First-principles data

When AuLi2Sb [No. 216] is calculated with HSEsol, the net magnetic moment is 0.0 μB/atom. We ran DFT (r2SCAN) on Cu4MgSi [No. 216] and found that its bulk modulus is 124 GPa.